Sc5MgNi6 intermetallic (Immm) was studied in DFT (r2SCAN), where its formation enthalpy equals -0.41 eV atom⁻¹.